formula  space group  system  functional  result
CaCo2O4  Pnma  temperature: 300  Boltzmann equation in r2SCAN+rVV10  average κ<sub>lat</sub> (r2SCAN+vdW, 300 K) 32.3 W m⁻¹ K⁻¹; lattice contribution to the thermal conductivity along the least conducting axis at 300 K, calculated by solving the BTE with the r²SCAN functional 20.43 W m⁻¹ K⁻¹; max-to-min anisotropy ratio of the phonon thermal conductivity at 300 K from r²SCAN BTE calculations 2.63; mean relative spectral width of the phonon modes at 300 K from Boltzmann transport theory at the r²SCAN level 0.52 %; off-diagonal share of the lattice thermal conductivity at 300 K from r2SCAN Boltzmann transport 1.37 %
ZnIn<sub>3</sub>As<sub>3</sub>Te(11-20) slab  R3m  -  r2SCAN+rVV10  surface formation energy 0.61 J m⁻²
CmVO<sub>4</sub>  P2<sub>1</sub>/c  -  r2SCAN+U  bulk modulus B<sub>0</sub> 113 GPa
TiWO<sub>5</sub>  P-1  -  HSE06  optical dielectric constant 5.34; wavenumber of the lowest optical phonon at the Γ point 87 cm-1; max. Gamma-point phonon frequency (incl. LO/TO splitting) 1028 cm-1; Δn(0) 2.89; lowest IR-active phonon frequency 207 cm-1